In vacancy near the interface of HfO₂ on In-terminated InAs(001), 6.7 Å into the InAs from interface 2, the lower cation-terminated (001) face of InAs against HfO2, at a site bonded to 4 As
functional: HISS
remark: one site in one model; one charge is only metastable; the same calculation in HSE06 missed its lab check
-2/-3 CTL relative to the InAs VBM: 0.80 eV